Crystal	System	Theory	Remark	Result
hydrogenated amorphous silicon-carbon alloy (a-SiC:H) with 42 at.% H (model composition Si₄₀C₄₄H₆₀)	reaction Si-H + NH3 → Si-NH2 + H2 of one molecule with one Si-H bond, at one 1.5 Å bond picked for a low product, with the attacked Si bonded to 1 H and 3 C, and the leaving H to 1 Si	transition-state theory on r2SCAN+rVV10	not checked against measurements; the glass is a bond-switching model; other bonds change too; no tunnelling or back reaction	log10 of the number of reactions per bond per second at 400 °C when equilibrated with the gas at 1 bar -7.8; log10 of the number of reactions per bond per second at 900 °C when equilibrated with the gas at 1 bar -2.2
hydrogenated amorphous silicon, with 10% H (modelled as H12Si108)	reaction Si-H + H2O → Si-OH + H2 of one molecule with one Si-H bond, at one 1.49 Å bond picked as typical, with the attacked Si bonded to H at 1.49, H at 1.49, Si at 2.34 and Si at 2.36 Å, and the leaving H to 1 Si	transition-state theory on r2SCAN+rVV10	not checked against measurements; a learned potential made the glass; some cells of the glass have a lower form; may be several orders of magnitude too high; no tunnelling or back reaction	log10 of the number of reactions per bond per second at 25 °C when equilibrated with the gas at 1 bar -18.4
SiBCN glass (H atomic fraction 8%, model stoichiometry Si₂₈B₂₄N₅₄C₈H₁₀)	reaction Si-N + H2O → Si-OH + H-N of one molecule with one Si-N bond, at one 1.72 Å bond picked as typical, with the attacked Si bonded to 3 N and 1 C, and the leaving N to 1 B and 2 Si at angles of 108° and 117° to the bond	transition-state theory on r2SCAN+rVV10	not checked against measurements; the glass is a bond-switching model; other bonds change too; this glass's gap and easiest reactions may be those of defects; may be several orders of magnitude too high; the attacked bond doesn't fully break; no tunnelling or back reaction	log10 of the number of reactions per bond per second at 25 °C when equilibrated with the gas at 1 bar -49.3
amorphous silicon nitride with excess silicon and 13 at.% incorporated H (SiN:H, simulated as Si₅₂N₅₆H₁₆)	reaction Si-N + H2O → Si-OH + H-N of one molecule with one Si-N bond, at one 1.73 Å bond picked as typical, with the attacked Si bonded to 1 H, 2 N and 1 Si, and the leaving N to 3 Si at angles of 108° and 127° to the bond	transition-state theory on r2SCAN+rVV10	not checked against measurements; the glass is a bond-switching model; other bonds change too; may be several orders of magnitude too high; the attacked bond doesn't fully break; no tunnelling or back reaction	log10 of the number of reactions per bond per second at 25 °C when equilibrated with the gas at 1 bar -17.9
amorphous Al₂O₃ network	reaction Al-O + NH3 → Al-NH2 + H-O of one molecule with one Al-O bond, at one 1.83 Å bond picked for a low transition state, with the attacked Al bonded to 5 O, and the leaving O to 3 Al at angles of 118° and 148° to the bond	transition-state theory on r2SCAN+rVV10	not checked against measurements; a learned potential made the glass; other bonds change too; the search is unsure in glasses with a metal; includes a lasting rearrangement of the glass; no tunnelling or back reaction	log10 of the number of reactions per bond per second at 400 °C when equilibrated with the gas at 1 bar 1.5; log10 of the number of reactions per bond per second at 900 °C when equilibrated with the gas at 1 bar 2.9
amorphous MgSiO3	reaction Si-O + NH3 → Si-NH2 + H-O of one molecule with one Si-O bond, at one 1.62 Å bond picked as typical, with the attacked Si bonded to 4 O, and the leaving O to 1 Si and 3 Mg at angles of 80°, 128° and 139° to the bond	transition-state theory on r2SCAN+rVV10	not checked against measurements; a learned potential made the glass; other bonds change too; the search is unsure in glasses with a metal; the highest of 3 saddles; counted from a lower form of the glass; no tunnelling or back reaction	log10 of the number of reactions per bond per second at 400 °C when equilibrated with the gas at 1 bar -15.3; log10 of the number of reactions per bond per second at 900 °C when equilibrated with the gas at 1 bar -6.9
amorphous HfO₂ network	reaction Hf-O + H2 → Hf-H + H-O of one molecule with one Hf-O bond, at one 1.91 Å bond picked for a low product, with the attacked Hf bonded to 6 O, and the leaving O to 2 Hf at an angle of 140° to the bond	transition-state theory on r2SCAN+rVV10	not checked against measurements; a learned potential made the glass; other bonds change too; may be several orders of magnitude too high; the search is unsure in glasses with a metal; the attacked bond doesn't fully break; no tunnelling or back reaction	log10 of the number of reactions per bond per second at 25 °C when equilibrated with the gas at 1 bar -23.4
amorphous La₂Si₂O₇ network	reaction Si-O + H2O → Si-OH + H-O of one molecule with one Si-O bond, at one 1.64 Å bond picked as typical, with the attacked Si bonded to 4 O, and the leaving O to 1 Si and 2 La at angles of 95° and 118° to the bond	transition-state theory on r2SCAN+rVV10	not checked against measurements; a learned potential made the glass; other bonds change too; may be several orders of magnitude too high; the search is unsure in glasses with a metal; the highest of 3 saddles; rough, as the saddle's unstable mode wasn't resolved; a higher saddle may lie on the way; no tunnelling or back reaction	log10 of the number of reactions per bond per second at 25 °C when equilibrated with the gas at 1 bar -15.5